Calculated properties

## tetragonal Ba2Pd4AuSn3 in P-4m2
r²SCAN results
ε_2 at 3 eV excluding the intraband (Drude) term: 7.3
ε_2 at 5 eV excluding the intraband (Drude) term: 5.7

## NbCoGa in P-62m
r²SCAN results
ε_2 at 3 eV excluding the intraband (Drude) term: 29
ε_2 at 5 eV excluding the intraband (Drude) term: 9.5